GaAs, Ba incorporated on the Ga sublattice (BaGa), charge -1, Ba relaxed off the site
functional: r²SCAN
Ba off-site displacement Δr: 0.78 Å